monoclinic Ni3Sn4 (001)/tetragonal PbTiO3 (100) stack by r²SCAN+rVV10 with HSE06 band edges (remark: this method failed a lab check: a barrier's change between two metals on one substrate) => n-type Schottky barrier 0.471 eV, p-type Schottky barrier 2.39 eV